First-principles data

rev-vdW-DF2//r²SCAN+rVV10 gives the reaction C2H5S* + H2 → EtSH + H* at a full inhibitor layer of ethanethiol (bound by EtSH → C2H5S* + ½ H2; 5.9 per nm²) on bare Mo(110) (1.54 nm² cell) (remark: r2SCAN+rVV10 missed its lab check on layers' densities and losses; a higher saddle may lie on the way; an unconfirmed saddle) an ETS relative to the separated reactants of 0.78 eV and a largest step barrier relative to a minimum on the path of 1.51 eV.

PBEsol on r²SCAN+rVV10 geometries gives a free-standing (011) film of 8 cation layers cut from polar orthorhombic (Pca21) HfO2 (polar axis c, with 1 × (3 O replaced by 2 N) on each face per 37 Å² cell) (remark: not checked against measurements; includes the effect of the field from its faces' net charge; rough, as the bare film leaves this phase) a reaction energy per 3 O replaced by 2 N in the bare film, consuming NH₃ and releasing H₂O (negative if favorable) of 4.782 eV.

PBEsol on rescaled r²SCAN geometries gives Cᵢ in TiAl in P4/mmm (most stable site, C next to 2 Al and 4 Ti, C taken from CH4 with release of H2) (remark: not checked against measurements; run without spin, though r2SCAN would give the crystal moments) a heat of solution without zero-point correction of 0.54 eV and a dissolution energy with r2SCAN zero-point correction of 0.00 eV.

a collision-limit estimate on ωB97M-V//PBE0-D3(BJ) with Lindemann falloff predicts that the gas-phase reaction cyclo[CH(CH3)CH2CH2CH2CH2CH2] → cyclo[C(CH3)CH2CH2CH2CH2CH2] + H (remark: not checked against measurements) has a log10 of the upper limit to the rate constant in s⁻¹ at 300 °C in 100 Pa of N₂ of -19.4.

HSE06 on r²SCAN geometries gives an O atom (bonded to 1 In and 2 Ga; 3.73 Å from the defect) at an O vacancy holding one H (charge -1; as H on metal; the missing O was bonded to 1 In and 2 Zn; nearest metals In at 1.7 Å, Zn at 1.8 Å, Zn at 1.9 Å, Zn at 2.5 Å and Zn at 3.2 Å) in low-density a-InGaZnO₄ model with ρ = 5.24 g·cm⁻³ (remark: such values missed their lab check; a learned potential made the glass; metals trap two of the electrons, and in HSE06 such forms are almost never as stable as charge +1) an oxygen-17 quadrupolar coupling C_Q of -5.20 MHz.

a mean-field microkinetic model on r²SCAN+rVV10//rev-vdW-DF2 (worse than guessing on published processes) predicts that the CpIr(C2H4)2/SiH₃N(CH₃)₂ thermal ALD process for IrSi on Si-terminated IrSi(011) (b < a < c) (doses: 10 Pa for 2 s then 100 Pa for 10 s, with 5 s purges) (remark: this model missed its lab check; growth from the precursor alone may be false; the model has no sink for the precursor's carbon, so any that stays limits growth; self-limited growth, off the film's composition, with solid SiC favoured) has a net areal density of Ir atoms added per cycle at 400 °C of 1.4 atoms/nm² and a net areal density of Si atoms added per cycle at 400 °C of 2.4 atoms/nm².

transition-state theory on RPBE//r²SCAN+rVV10 predicts that the reaction GeH2* → GeH* + H* (decomposition of an adsorbed fragment; the group's H moves to a surface Si atom that is two bonds from its site) bridging the two atoms of one dimer (Si and Si) on otherwise clean pseudomorphic Si₀.₅Ge₀.₅(001)-2×1 on Si (−2.0% in-plane strain) (2.36 nm² cell) (remark: r2SCAN+rVV10 missed its lab check on barriers; one random arrangement of the alloy) has a log10(k/s⁻¹) at 400 °C of 8.0, a log10(k/s⁻¹) at 600 °C of 9.2, a log10(k/s⁻¹) at 800 °C of 10.0 and a log10(k/s⁻¹) at 1000 °C of 10.5.

r²SCAN gives layered hexagonal AlN alloyed with Y (8.33% of the cation sublattice), flat layers imposed (stress-free, one quasi-random Al44Y4N48 cell) (remark: not checked against measurements) an energy difference from the wurtzite phase, E − E_wurtzite of 225.9 meV per formula unit.

r²SCAN+rVV10 predicts that a shorted capacitor of wurtzite Al0.67Sc0.33N (0001) between Pt(111) electrodes (8 cation planes thick, ordered alloy with zigzag chains of the rarer cation, fcc Pt strained to fit the film, abrupt single-domain model, with 2/3 N added for each outermost cation at its top interface, polarized away from the top interface) (remark: not checked against measurements; an electrode reconstructed) has an out-of-plane internal field E_int in the film (positive if parallel to the polarization) of -1.1 MV/cm.

ωB97M-V//ωB97X-D3(BJ) predicts that gaseous SeH(iPr) (name: hydrido(isopropyl)selenium) has a ΔE for cation relaxation from the neutral equilibrium structure of -0.06 eV.

r²SCAN gives interstitial H near the interface of amorphous Al2O3 on β-Ga2O3(-201) (0.0 Å into the β-Ga2O3 from interface 2, bonded to 1 O at charge +1, bonded to 1 Ga at charge -1, Fermi level at the VBM of β-Ga2O3, against H2 molecules) (remark: one site in one model; its depth differs with its charge; not checked against measurements) an E_f (q = -1) of 3.58 eV.

B2GP-PLYP-D3(BJ)//ωB97X-D3(BJ) gives the gas-phase dissociative ionization e⁻ + GaH2(OtBu) → GaH2 + OtBu⁺ (rearranged) + 2 e⁻ (remark: not checked against measurements) a thermochemical threshold at 0 K of 10.00 eV.

RPBE//rev-vdW-DF2 predicts that the reaction Ru(dmpd)* → Ru(CH3C(CH)CHC(CH2)CH3)* + H* on Ru(0001) (dmpd: 2,4-dimethylpentadienyl) (remark: this method puts whole depositions too far uphill) has a ΔEr (each adsorbed species calculated separately) of -0.18 eV.

PBEsol + Boltzmann transport with a constant mean free path predicts that YPt2In in P63/mmc (r2SCAN structure) (remark: not checked against measurements) has a transverse orbital magnetoresistance ratio averaged over three axes for field times mean free path of 100 T nm of 1.3 %, a transverse orbital magnetoresistance ratio averaged over three axes for field times mean free path of 1000 T nm of 37 %, a longitudinal orbital magnetoresistance Δρ/ρ at Bℓ = 100 T nm, averaged over three axes of 0.64 % and a longitudinal orbital magnetoresistance Δρ/ρ at Bℓ = 1000 T nm, averaged over three axes of 15 %.

LAK on r²SCAN geometries predicts that a Zn atom (neighbours O at 1.94, 2.01, 2.05 and 2.19 Å; H at 1.78 Å; nearest metal Ga at 2.90 Å; 1.78 Å from the defect) at interstitial H (charge 0; as H on metal; nearest metals Zn at 1.8 Å, Ga at 2.2 Å, In at 3.2 Å, In at 3.3 Å and Ga at 3.3 Å) in amorphous indium gallium zinc oxide with an atomic ratio of In:Ga:Zn = 1:2:1 (remark: a learned potential made the glass; the structure isn't a minimum in HSE06; this form is never the stable one in HSE06) has a spin-up minus spin-down s-electron count in the atomic PAW sphere of -0.012 electrons, an α minus β p-electron population in the atom's PAW sphere of 0.003 electrons and a d-projected spin population within the atomic PAW sphere of 0.057 electrons.

HSE gives CsCl-type PdIn (r2SCAN structure) a Sharvin conductance per unit area through the (001) plane of 0.826 ×10¹⁵ S/m², a Sharvin conductance per unit area through the (110) plane of 0.811 ×10¹⁵ S/m² and a Sharvin conductance per unit area through the (111) plane of 0.844 ×10¹⁵ S/m².

RPBE predicts that Si substituting for Ti at the coincidence interface of C54 TiSi2(001) with Ti-terminated TiN(111) (one antisite atom per 1.38 nm², matched at 7:19 surface cells, rotated by 4.2°, TiN strained by -3.1% and -3.6%, with a the shortest axis and c the longest) (remark: not checked against measurements; an idealized interface, with no sites tried inside the TiN; the host has moments that may be an artifact; the interface was relaxed in a higher electronic state) has a solute binding energy at the most stable site relative to a substitutional site in bulk TiSi₂, negative if bound of -3.09 eV.

B2GP-PLYP-D3(BJ)//ωB97X-D3(BJ) gives the gas-phase dissociative ionization e⁻ + AlCl(OiPr) → AlCl⁺ + OiPr + 2 e⁻ (remark: not checked against measurements) a thermochemical threshold at 0 K of 12.09 eV.

PBEsol + Landauer transport predicts that the Σ3 (552)/(112)[1-10] asymmetric tilt grain boundary in bcc Nb (remark: the same calculation in r2SCAN missed its lab check) has a specific resistance (resistance × area) of 0.509 fΩ m², a mean electron reflectivity seen from the (552) grain of 48.9 %, a mean electron reflectivity seen from the (112) grain of 49.2 % and a Landauer conductance per unit cross-sectional area of 0.9645 ×10¹⁵ S/m².

ωB97M-V/SMD//B3LYP-D4 with 12 explicit outer waters gives the [ScCl(OH)(H₂O)₄]⁺ cation in water (octahedral, singlet) a combined IAO charge of all outer-sphere H2O molecules of 0.41 e.

r²SCAN + transition-state theory with r²SCAN vibrations gives NbSi₂ in P6₂22 (stoichiometric crystal) (remark: this method missed its lab check on diffusion in compounds; a lower path may exist) a local Arrhenius slope −kB ∂ln D/∂(1/T) at 300 °C for net-transport, non-tracer D of whole formula units along c of 6.08 eV, a log10 of the mass-transport (not tracer) diffusion coefficient of whole formula units in cm²/s at 100 °C along the c axis of -81.5, a log10 of the mass-transport (not tracer) diffusion coefficient of whole formula units in cm²/s at 300 °C along the c axis of -52.8, a log10 of the mass-transport (not tracer) diffusion coefficient of whole formula units in cm²/s at 400 °C along the c axis of -44.9, a D0 for net transport of whole formula units (not tracer), ∥ c of 5 cm²/s and a c-axis activation volume for net diffusive transport of whole formula units (not tracer diffusion) of 1.19 atomic volumes.

DFT-LDA predicts that rutile TiO2 ((110) film clamped to the lattice of MoO2, space group Imma) (remark: not checked against measurements) has an E(strained) − E(stress-free) of 165.4 meV per formula unit, a mean of the two in-plane principal stresses (tension taken as positive) of -7.2 GPa, a basal-parameter misfit strain imposed on the film plane (+ tensile, − compressive) of 5.77 % and an εin-plane imposed through lattice constant c (tensile strain positive) of -5.52 %.

RPBE ΔSCF on r²SCAN+rVV10 geometries gives an Al atom (bonded to 2 C and Cl, and to O of the surface) of intact adsorbed AlMe2Cl on Ir(111) surface with a 1/4 ML (2×2) oxygen overlayer in fcc hollow sites (coverage 0.98 per nm²) (remark: not checked against measurements; at best metastable, as a reacted form is lower) an Al 2p3/2 CLS (reference: Al bonded to 2 C and Cl in AlMe2Cl gas, WF of the adsorbate-free surface added) of -2.20 eV.

transition-state theory on HSE06-D3(BJ)//r²SCAN+rVV10 predicts that MoO2Cl2 adsorbed on amorphous Ta₂O₅ surface with an OH density of 4.7 nm⁻² (1.27 nm² cell) (remark: not checked against measurements; includes a surface proton's move; one patch of a glass that a learned potential made; the slab has a lower form) has an Arrhenius Ea for molecular desorption at 250 °C of 1.86 eV, a log10 of the molecular desorption rate constant in s⁻¹ at 150 °C of -3.4, a log10 of the molecular desorption rate constant in s⁻¹ at 250 °C of 0.8, a log10 of the molecular desorption rate constant in s⁻¹ at 350 °C of 3.7 and a log10 of the molecular desorption rate constant in s⁻¹ at 450 °C of 5.7.

ωB97M-V without VV10//ωB97X-D3(BJ) gives gaseous Mo(C2H4)(CO)4 (name: tetracarbonyl(ethylene)molybdenum) a μ of 3.79 D.

r²SCAN + Boltzmann transport with a constant mean free path predicts that ScRhGe in P6̄2m (r2SCAN structure) (remark: not checked against measurements) has a transverse orbital magnetoresistance ratio averaged over three axes for field times mean free path of 100 T nm of 2.1 %, a transverse orbital magnetoresistance ratio averaged over three axes for field times mean free path of 1000 T nm of 69 %, a longitudinal orbital magnetoresistance Δρ/ρ at Bℓ = 100 T nm, averaged over three axes of 1.2 % and a longitudinal orbital magnetoresistance Δρ/ρ at Bℓ = 1000 T nm, averaged over three axes of 30 %.

B2GP-PLYP-D3(BJ)//ωB97X-D3(BJ) gives the gas-phase dissociation IrO2Cl2 → IrOCl2 + O (remark: not checked against measurements; spin-contaminated) a BDE at 0 K of 3.07 eV.

RPBE//rev-vdW-DF2 gives the reaction CHOH* → CH* + OH* on Co/Si-terminated CoSi2(110) an activation energy (Ea) relative to the adsorbed reactant state of 0.84 eV.

HSE06 on r²SCAN geometries gives bulk InP (F-43m) in which Si substitutes for 6.25% of the In (N_Si = 1.2×10²¹ cm⁻³) (periodic array of neutral dopants, at the undoped r2SCAN+rVV10 lattice, no spin-orbit coupling) (remark: not checked against measurements; the sampled k-points may miss some valleys) a Fermi level relative to the conduction band minimum of 1.023 eV.

r²SCAN gives polar orthorhombic (Pca21) HfO₂ with Sc on 6.25% of the cation sites and compensating vacancies on 1.56% of the O sites ((001) film at +2% biaxial strain, one quasi-random Hf30Sc2O63 cell) (remark: not checked against measurements) a mean static relative permittivity at constant strain of 24.0, a static dielectric constant perpendicular to the film plane at constant strain of 24.7, a tr(ε∞)/3 of 4.65, an ε11^S (static, a = long axis) of 20.3, an ε22^S (static) of 27.1 and a κ along the polar axis c (static, fixed strain) of 24.7.

RPBE//rev-vdW-DF2 predicts that CH₃CH₂CH₂(a) → CH₃CHCH₂(a) + H(a) on the Cu(111) facet has an activation energy (Ea) relative to the adsorbed reactant state of 0.86 eV.

r²SCAN predicts that F on O's site in HfSiO4 in I41/amd (charge +1) (remark: such values missed their lab check, which had only other elements; the frozen core may make Hf's shifts 10 to 20% too large) has an initial-state shift in Hf 4f core-electron binding energy (ΔCEBE) from its perfect-crystal value, for a single atom 2.3 Å from the defect center of 0.58 eV and an initial-state shift in Hf 4f core-electron binding energy (ΔCEBE) from its perfect-crystal value, for a single atom 2.5 Å from the defect center of 0.51 eV.